{"formula": "La2AlGaO6", "sg": "R-3", "xc": "DFT-PBEsol", "remark": "doubtful: the cell and its end members may not have kept one structure", "energy of mixing from LaGaO3 and LaAlO3 in the R-3c structure [meV/atom]": 3.876}